DFT results

r²SCAN+U predicts that Co₂MgSrF₈(011) surface in No. 10 (terminated by a half layer of MgF₂ over F) has a Mg surface-atom displacement along the outward normal, referenced to the slab center of -0.87 Å.